Computed values

| compound | symmetry | functional | calculated band gap E_g [eV] |
|---|---|---|---|
| NaLiInBr3 | P21/m | DFT-HSE06 | 3.74 |
| SrPtAu2In | Imm2 | DFT-r2SCAN | 0.00 |
| Ba3Si3ON5Cl | Cc | DFT-HSE06 | 2.78 |
| SrCr(AsO4)2 | C2/m | DFT-HSE06 | 2.36 |
| CrAsS | Pca21 | DFT-HSE06 | 1.67 |
| ordered K1.5Li0.5MoO4 | P-3m1 | DFT-HSE06 | 5.95 |
| Rb2SrCeO4 | P2/m | DFT-r2SCAN | 2.42 |
| ThRhGa | P-62m | DFT-r2SCAN | 0.00 |